Calculated properties

Crystal; Space group; Case; Method; Remark; E_surf [J m-2]
VMnP; P4/nmm; (100) surface, 3.5 Å film; PBE; -; 2.18
rhombohedral Ta2BP; R-3m; (11-20)-oriented surface, 10.0 Å thick film; PBEsol; -; 2.72
TiNbInC; P-6m2; (11-20) surface, 4.7 Å film; PBE; -; 2.08
bcc Li; -; (110)-oriented surface, 9.7 Å thick film; PBEsol; -; 0.51
trigonal InGaNSb; P3m1; (11-20)-oriented surface, 7.8 Å thick film; PBE+D4; -; 0.39
InAlP2; Pmc21; (010) surface, 20.8 Å film; PBEsol; -; 0.67
rhombohedral ScAlO3; R3m; (11-20)-oriented surface, 11.2 Å thick film; PBEsol; -; 1.36
tetragonal Co2ZnSn; P4/mmm; (110)-oriented surface, 8.6 Å thick film; PBE; doubtful: it includes the strain energy of another functional's geometry; 0.92